## freestanding (001)-oriented HfO2 thin film 6 cation layers thick, cut from the ferroelectric orthorhombic Pca2_1 phase, polar direction c, strained +3% along both in-plane directions, compensating ions added per 28 Å² cell: 1 OH⁻ on the positive side, 1 H⁺ on the negative side
r2SCAN+rVV10 results
remark: not checked against measurements
in-plane stress along the cell's 5.17 Å edge (of the equally strained bulk crystal, positive if tensile): 13.54 GPa
in-plane stress perpendicular to the cell's 5.17 Å edge (of the equally strained bulk crystal, positive if tensile): 11.88 GPa
in-plane shear stress magnitude along the cell's 5.17 Å edge (of the equally strained bulk crystal): 0.01 GPa
surface stress along the cell's 5.17 Å edge (positive if tensile): 0.80 N/m
surface stress perpendicular to the cell's 5.17 Å edge (positive if tensile): -0.29 N/m
magnitude of the shear surface stress along the cell's 5.17 Å edge: 2.64 N/m